According to GGA-PBEsol, C2GeSi3 (space group I-4m2, No. 119) (remark: without LO-TO splitting) has a highest phonon wavenumber at q = 0 (without LO–TO splitting) of 735 cm^-1.
According to rigid-ion Morse (force field), Mg3O5Zn2 (space group C2/m, No. 12) (remark: without LO-TO splitting) has a highest phonon wavenumber at q = 0 (without LO–TO splitting) of 667 cm^-1.
According to PET-MAD-S 1.6 (machine-learned potential), CNbTaTe (space group Imm2, No. 44) (remark: without LO-TO splitting) has a highest phonon wavenumber at q = 0 (without LO–TO splitting) of 496 cm^-1.
According to MACE-MPA-0 (machine-learned potential), GeNi2Si (space group Pmm2, No. 25) (remark: without LO-TO splitting) has a highest phonon wavenumber at q = 0 (without LO–TO splitting) of 323 cm^-1.
At the PBE+D3(BJ) level, Cl6ScY (space group R3, No. 146) (remark: without LO-TO splitting) shows a highest phonon wavenumber at q = 0 (without LO–TO splitting) of 315 cm^-1.
At the GGA-PBEsol level, AgInGe2O6 (space group R-3) (remark: without LO-TO splitting) shows a highest phonon wavenumber at q = 0 (without LO–TO splitting) of 589 cm^-1.
According to SevenNet-l3i5 (machine-learned potential), Co5NiRu (space group Cm, No. 8) (remark: without LO-TO splitting) has a highest phonon wavenumber at q = 0 (without LO–TO splitting) of 298 cm^-1.
According to GGA-PBE, AlGaLi2O4 (space group C2/m, No. 12) (remark: without LO-TO splitting) has a highest phonon wavenumber at q = 0 (without LO–TO splitting) of 620 cm^-1.
According to Stillinger-Weber (force field), Cd5S2SeTe2 (space group R3m, No. 160) (remark: without LO-TO splitting) has a highest phonon wavenumber at q = 0 (without LO–TO splitting) of 355 cm^-1.
According to GGA-PBE, beta-Sn3N4 (space group P63/m) (remark: without LO-TO splitting) has a highest phonon wavenumber at q = 0 (without LO–TO splitting) of 736 cm^-1.
At the GGA-PBEsol level, Ba2PbAs2 (space group Cmc21) (remark: without LO-TO splitting) shows a highest phonon wavenumber at q = 0 (without LO–TO splitting) of 167 cm^-1.
At the GGA-PBEsol level, MoNi (space group P4/mmm, No. 123) (remark: without LO-TO splitting) shows a highest phonon wavenumber at q = 0 (without LO–TO splitting) of 247 cm^-1.
According to PET-OMAD-S (machine-learned potential), CHf3N3Zr (space group R3m, No. 160) (remark: without LO-TO splitting) has a highest phonon wavenumber at q = 0 (without LO–TO splitting) of 631 cm^-1.
At the MACE-MPA-0 (machine-learned potential) level, TiMoN2 (space group P-6m2) (remark: without LO-TO splitting) shows a highest phonon wavenumber at q = 0 (without LO–TO splitting) of 514 cm^-1.
At the PET-OMAD-S+D3(BJ) (machine-learned potential) level, C2SiTi (space group P3m1, No. 156) (remark: without LO-TO splitting) shows a highest phonon wavenumber at q = 0 (without LO–TO splitting) of 839 cm^-1.
At the PET-OMAD-S (machine-learned potential) level, Mo2TaW2 (space group Fmm2, No. 42) (remark: without LO-TO splitting) shows a highest phonon wavenumber at q = 0 (without LO–TO splitting) of 240 cm^-1.
At the GGA-PBEsol level, CdMnTe2 (space group P-3m1, No. 164) (remark: without LO-TO splitting) shows a highest phonon wavenumber at q = 0 (without LO–TO splitting) of 152 cm^-1.
According to PET-OMAD-S (machine-learned potential), GeScSiV (space group Pmc21, No. 26) (remark: without LO-TO splitting) has a highest phonon wavenumber at q = 0 (without LO–TO splitting) of 425 cm^-1.
At the PET-OMat-S (machine-learned potential) level, CoCu4 (space group C2/m, No. 12) (remark: without LO-TO splitting) shows a highest phonon wavenumber at q = 0 (without LO–TO splitting) of 253 cm^-1.
According to SevenNet-0 (machine-learned potential), Ge3Si2Sn (space group Imm2, No. 44) (remark: without LO-TO splitting) has a highest phonon wavenumber at q = 0 (without LO–TO splitting) of 336 cm^-1.
At the GGA-PBEsol level, FeMnV2 (space group P4/mmm, No. 123) (remark: without LO-TO splitting) shows a highest phonon wavenumber at q = 0 (without LO–TO splitting) of 344 cm^-1.
According to GGA-PBEsol, Ta2NbGe6 (space group C222) (remark: without LO-TO splitting) has a highest phonon wavenumber at q = 0 (without LO–TO splitting) of 265 cm^-1.
According to GGA-PBEsol, Hg2Zn3S4Se (space group Imm2) (remark: without LO-TO splitting) has a highest phonon wavenumber at q = 0 (without LO–TO splitting) of 305 cm^-1.
According to PET-OMAD-S (machine-learned potential), HgSe3Zn2 (space group Imm2, No. 44) (remark: without LO-TO splitting) has a highest phonon wavenumber at q = 0 (without LO–TO splitting) of 221 cm^-1.
According to GGA-PBE, BaSSe (space group Cc, No. 9) (remark: without LO-TO splitting) has a highest phonon wavenumber at q = 0 (without LO–TO splitting) of 331 cm^-1.
At the GGA-PBEsol level, In5N2P3 (space group Imm2, No. 44) (remark: without LO-TO splitting) shows a highest phonon wavenumber at q = 0 (without LO–TO splitting) of 493 cm^-1.
According to PET-OMat-S (machine-learned potential), As2Ga2In3P3 (space group R3m, No. 160) (remark: without LO-TO splitting) has a highest phonon wavenumber at q = 0 (without LO–TO splitting) of 347 cm^-1.
At the PET-OMat-S (machine-learned potential) level, CoCuSn2 (space group P-3m1, No. 164) (remark: without LO-TO splitting) shows a highest phonon wavenumber at q = 0 (without LO–TO splitting) of 229 cm^-1.
At the PET-MAD-S 1.6 (machine-learned potential) level, HfMoO5 (space group Pmn21) (remark: without LO-TO splitting) shows a highest phonon wavenumber at q = 0 (without LO–TO splitting) of 960 cm^-1.
At the MACE-MPA-0+D3(BJ) (machine-learned potential) level, AlNbO4 (space group Pnc2, No. 30) (remark: without LO-TO splitting) shows a highest phonon wavenumber at q = 0 (without LO–TO splitting) of 849 cm^-1.
According to SevenNet-0 (machine-learned potential), TaW6 (space group Fmmm, No. 69) (remark: without LO-TO splitting) has a highest phonon wavenumber at q = 0 (without LO–TO splitting) of 159 cm^-1.
According to GGA-PBE, CdMoO6Sn (space group P312, No. 149) (remark: without LO-TO splitting) has a highest phonon wavenumber at q = 0 (without LO–TO splitting) of 708 cm^-1.